Calculated properties

r2SCAN+rVV10 predicts that NH3 adsorbed on a full inhibitor layer of aniline (bound by aniline → C6H6N* + ½ H2; 2.7 per nm²) on bare W(110) surface (cell footprint 1.48 nm²) (remark: this method missed its lab check on layers' densities and losses; includes a rearrangement of the surface) has an energy of molecular adsorption, with negative values meaning bound of -0.41 eV. rev-vdW-DF2//r2SCAN+rVV10 gives tetrakis(dimethylamido)hafnium adsorbed on a full inhibitor layer of 1,3-diisopropylimidazol-2-ylidene (bound by IiPr → C9H15N2* + ½ H2; 1.9 per nm²) on bare Ru(0001) (1.57 nm² cell) (remark: not checked against measurements) an energy of molecular adsorption, with negative values meaning bound of -0.64 eV. transition-state theory on optB88-vdW//r2SCAN+rVV10 gives the reaction SiMe2(nOct)(NMe2) → SiMe2(nOct)* + NMe2* (SiMe2(nOct)(NMe2) = (dimethylamino)dimethyl(octyl)silane) on amorphous HfO2 with 6.7 OH/nm² (surface cell area 2.39 nm², p = 10 Pa) (remark: r2SCAN+rVV10 missed its lab check on sticking probabilities; includes a rearrangement of the surface; one patch of a glass that a learned potential made; other bonds change too; the product can fall back, so it assumes a further step that takes 1 s; with estimated vibrations) a log10 of net reaction events per site per second at 150 °C, disregarding competing reactions of -13.3, a log10 of net reaction events per site per second at 250 °C, disregarding competing reactions of -11.3, a log10 of net reaction events per site per second at 350 °C, disregarding competing reactions of -10.3 and a log10 of net reaction events per site per second at 450 °C, disregarding competing reactions of -11.3. transition-state theory on rev-vdW-DF2//r2SCAN+rVV10 gives the reaction Si(OH)(OtBu)3 → C12H27O4Si* + H* (by O-H scission; Si(OH)(OtBu)3 = tris(tert-butoxy)(hydroxy)silane) at a full inhibitor layer of butanethiol (bound by BuSH → C4H9S* + ½ H2; 6.1 per nm²) on bare Cu(111) surface (surface cell area 1.48 nm², p = 10 Pa) (remark: not checked against measurements; a structure isn't fully relaxed; a surface atom is drawn up, over an unknown barrier; an inhibitor lifts off the surface, over an unknown barrier; from a constrained structure, not a true saddle; includes a rearrangement of the surface; the final products' energy is unknown; with estimated vibrations) a log10 of net reaction events per site per second at 150 °C, disregarding competing reactions of -45.5, a log10 of net reaction events per site per second at 250 °C, disregarding competing reactions of -37.1 and a log10 of net reaction events per site per second at 350 °C, disregarding competing reactions of -31.4. transition-state theory on optB88-vdW//r2SCAN+rVV10 gives tricarbonyl(trimethylenemethane)ruthenium adsorbed on a full inhibitor layer of phenol (bound by phenol + OH* → C6H5O* + H2O; 4.1 per nm²), less one molecule per cell, on amorphous SiO2 with 4.1 OH/nm² (surface cell area 1.45 nm², p = 10 Pa) (remark: not checked against measurements; one patch of a glass that a learned potential made; the slab has a lower form; with estimated vibrations) a log10(θ) at adsorption-desorption equilibrium for the intact molecule, 250 °C, reactions ignored of -6.7. transition-state theory on r2SCAN+rVV10 gives the reaction [C4H9S]* + Mo(MeCp)(CO)2(NO) → [C4H9S]Mo(MeCp)(CO)(NO)* + CO (Mo(MeCp)(CO)2(NO) = dicarbonyl(methylcyclopentadienyl)(nitrosyl)molybdenum) at a full inhibitor layer of butanethiol (bound by BuSH → C4H9S* + ½ H2; 5.6 per nm²) on pristine TiN(100) (surface cell area 1.78 nm², p = 10 Pa) (remark: not checked against measurements; from a constrained structure, not a true saddle; the reference layer relaxed to a lower form; with estimated vibrations) an Arrhenius activation energy of the surface reaction starting from the adsorbed state at 250 °C of 4.13 eV, a log10 of the attempt frequency for reaction from the adsorbed state in s⁻¹ at 250 °C of 10.5 and a log10 of the rate constant from the adsorbed state in s⁻¹ at 250 °C of -29.3.